DFT results

formula  symmetry  case  functional  remark  surface energy [J/m2]
Ni₃Fe₂Mn (1 0 1)  P4/mmm  4.8 Å film  SCAN+rVV10  doubtful: it includes the strain energy of another functional's geometry  2.61